First-principles data

- Sc$_3$Cd in P6$_3$/mmc, (0001)-oriented surface, thickness t = 7.8 Å: DFT-PBEsol (remark: doubtful: it includes the strain energy of another functional's geometry) surface energy 1.32 J/m²
- Ba3In2O6 in I4/mmm, (101) surface, 4.1 Å film: SevenNet-0+D3(BJ) (machine-learned potential) surface energy 0.81 J/m²
- InAl$_2$As$_2$Sb in Imm2, (100)-oriented surface, thickness t = 4.2 Å: PET-OMAD-S (machine-learned potential) surface energy 0.54 J/m²
- RbSrCO$_3$F in P$\bar{6}$m2, (11$\bar{2}$0)-oriented surface, thickness t = 10.5 Å: DFT-r2SCAN surface energy 0.51 J/m²
- ordered Hf$_{0.5}$Zr$_{0.5}$O$_2$ in Pmmn, (100)-oriented surface, thickness t = 3.6 Å: DFT-PBE (remark: doubtful: it includes the strain energy of another functional's geometry) surface energy 0.92 J/m²
- MgSiO$_3$ in C2/m, (001)-oriented surface, thickness t = 11.1 Å: DFT-r2SCAN surface energy 1.70 J/m²
- In$_2$Ga$_2$AlAs$_5$ in Cm, (010)-oriented surface, thickness t = 6.2 Å: PET-OMat-S (machine-learned potential) surface energy 0.55 J/m²
- ordered ZrSi$_{0.5}$Ge$_{0.5}$ in Pmn2$_1$, (100)-oriented surface, thickness t = 9.6 Å: DFT (LDA) (remark: doubtful: it includes the strain energy of another functional's geometry) surface energy 1.99 J/m²
- InSb, (110)-oriented surface, thickness t = 13.8 Å: vdW-DF-C09 surface energy 0.54 J/m²
- CrTaO$_4$ in Cmmm, (010)-oriented surface, thickness t = 9.8 Å: PET-OMat-S (machine-learned potential) surface energy 0.62 J/m²
- Tl2As2TiS6 in P-3, (10-10) surface, 11.4 Å film: PW91 (remark: doubtful: it includes the strain energy of another functional's geometry) surface energy 0.29 J/m²
- WGeSi in I4mm, (100)-oriented surface, thickness t = 8.1 Å: DFT-PBEsol surface energy 2.55 J/m²
- Ir$_2$P in Fm$\bar{3}$m, (111)-oriented surface, thickness t = 6.5 Å: r²SCAN+rVV10 (remark: doubtful: it includes the strain energy of another functional's geometry) surface energy 2.34 J/m²
- MgAg$_2$ in Immm, (001)-oriented surface, thickness t = 8.8 Å: DFT-PBE (remark: doubtful: it includes the strain energy of another functional's geometry) surface energy 0.95 J/m²
- AgRu in P$\bar{6}$m2, (11$\bar{2}$0)-oriented surface, thickness t = 6.7 Å: RPBE (remark: doubtful: it includes the strain energy of another functional's geometry) surface energy 1.01 J/m²
- BaSn in Cmcm, (001)-oriented surface, thickness t = 9.5 Å: DFT-PBE surface energy 0.51 J/m²
- Fe$_3$Co$_2$Ni in P4/mmm, (110)-oriented surface, thickness t = 6.1 Å: MEAM (force field) surface energy 2.24 J/m²
- Sr2ZrTiO6 in I4/m, (100) surface, 5.6 Å film: SevenNet-0 (machine-learned potential) surface energy 0.76 J/m²
- 4H-ZnS, (11$\bar{2}$0)-oriented surface, thickness t = 9.5 Å: DFT (LDA) (remark: doubtful: it includes the strain energy of another functional's geometry) surface energy 0.63 J/m²
- BaSeS in Cc, (010)-oriented surface, thickness t = 4.8 Å: PET-OMat-S (machine-learned potential) surface energy 0.34 J/m²
- TiRuNiGa in P4mm, (110)-oriented surface, thickness t = 8.7 Å: DFT-PBE (remark: doubtful: it includes the strain energy of another functional's geometry) surface energy 1.49 J/m²
- In$_4$AlP$_3$As$_2$ in Cm, (010)-oriented surface, thickness t = 4.2 Å: DFT-PBEsol surface energy 0.57 J/m²
- TiSiGe in Fdd2, (100)-oriented surface, thickness t = 3.7 Å: MACE-MPA-0 (machine-learned potential) surface energy 1.54 J/m²
- rutile HfO$_2$, (001)-oriented surface, thickness t = 4.9 Å: DFT-PBE surface energy 2.19 J/m²
- Ta$_3$Ge$_4$Si$_2$ in C222, (001)-oriented surface, thickness t = 20.0 Å: DFT-PBEsol surface energy 2.00 J/m²
- SiO$_2$ in I$\bar{4}$, (110)-oriented surface, thickness t = 12.5 Å: DFT-PBE surface energy 1.58 J/m² [experiment: SiO2 (amorphous): mean surface energy = 0.259 J/m² (296 K, heat of solution)]
- MnCoAl2 in P4/mmm, (110) surface, 5.9 Å film: DFT-PBEsol surface energy 2.34 J/m²
- rock-salt SrTe in Fm$\bar{3}$m, (110)-oriented surface, thickness t = 9.4 Å: PET-OMAD-S (machine-learned potential) surface energy 0.59 J/m²
- CePt$_2$Si$_2$ in P4/nmm, (100)-oriented surface, thickness t = 8.4 Å: SevenNet-l3i5 (machine-learned potential) surface energy 1.17 J/m²
- Zr$_3$Ga$_2$ in P4/mbm, (100)-oriented surface, thickness t = 3.6 Å: DFT-PBEsol surface energy 2.21 J/m²
- NiAs-type CrSb in P6$_3$/mmc, (11$\bar{2}$0)-oriented surface, thickness t = 8.0 Å: DFT-PBE surface energy 1.02 J/m²
- galena (PbS), (001)-oriented surface, thickness t = 8.8 Å: DFT (LDA) surface energy 0.38 J/m²